Simulation summary

IrRh2Al3 in P4/mmm, (110) surface, 8.4 Å film; HSE12 (remark: doubtful: it includes the strain energy of another functional's geometry); γ_surf: 2.22 J/m2
Ag2CoSn3Se8 in R-3m, neutral Se vacancy (next to 1 Ag and 3 Sn), 28-atom cell; GGA-PBEsol; density of states within about 0.4 eV of the Fermi energy: 0.320 states/eV per atom; spin polarization ratio near the Fermi energy: 4.64 %; total spin magnetic moment of the cell: 0.484 μB; maximum local spin moment: 0.669 μB
Hg2Cd4Se3Te3 in P3m1, no. 156, Ag substitutional on Hg (next to 1 Se and 3 Te), sublattice concentration 1/6; r2SCAN+rVV10 (remark: doubtful: it includes the strain energy of another functional's geometry); substitution energy E_sub: 0.44 eV
Ni6RhW in I4/mmm, no. 139; LDA (remark: doubtful: it includes the strain energy of another functional's geometry); heat of formation: -0.04 eV per atom
InIr4Ti3 in P4/mmm, no. 123, Pb substitutional on In, sublattice concentration 1/4; HSE12s; density of states within about 0.4 eV of the Fermi energy: 0.384 states/eV per atom
PdNb8, slab cut parallel to the (001) plane, slab thickness ca. 14 Å, Miller indices {110} referred to the underlying cubic lattice; HSE06; work function: 4.61 eV
(100) Au4LaBa surface in I-4m2, no. 119, 6.3 Å slab; r2SCAN+SOC; work function: 3.31 eV
MgSc2Ni in P4/mmm; optPBE-vdW; density of states within about 0.4 eV of the Fermi energy: 0.823 states/eV per atom
SnAlBaH in P3m1, no. 156; r²SCAN; calculated band-gap energy: 0.90 eV
Zn3CdSe3Te in P3m1, no. 156; PET-OMat-S (machine-learned potential); elastic stiffness c44: 16.38 GPa; VRH Poisson's ratio: 0.318; longitudinal wave speed c_L in a polycrystal: 3.700 km/s; polycrystalline shear wave velocity: 1.910 km/s; θ_D from elastic constants: 213.4 K
Ga2NiCuZr8 in P422, no. 89; LDA (remark: doubtful: it includes the strain energy of another functional's geometry); mixing energy relative to Zr4NiGa and Zr4CuGa in the P4/mcc structure: 6.476 meV atom⁻¹
In6Pd in P4/mmm, no. 123, Ga substitutional on In (site 1 of 3), sublattice concentration 1/24; r²SCAN; substitution energy E_sub: 0.24 eV